First-principles data

ScGaInYN4 (Pm)
functional: DFT-PBEsol
static εr: 12.8

Cs₂SiF₆ (Fm-3m)
functional: DFT-PBEsol
static εr: 5.7

ScBN₂ (P3m1)
functional: DFT-PBEsol
static εr: 35.8

Bi₂InSe₄Cl (C2/m)
functional: DFT-PBEsol
remark: doubtful
static εr: 53.2